[r2SCAN+rVV10] low-cristobalite SiO2(101) (single-silanol coverage: 4.9 nm⁻²), band of the bend of OH bonded to Si (one mode per cell) at the reacting site after the step O-Hf(C5H5)(NMe2)(OH)* + H2O → O-Hf(C5H5)(OH)2* + HNMe2 (earlier: HfCp(NMe2)3 binds at O-H and loses NMe2 as HNMe2, then H2O replaces the grafted group's NMe2 with OH, releasing HNMe2), slab model with a cell area of 1.6 nm² (remark: such values missed their lab check in r2SCAN+rVV10; the product may have lower forms): harmonic vibrational wavenumber ν̃ = 1077 cm^-1, harmonic frequency with H replaced by D = 792 cm^-1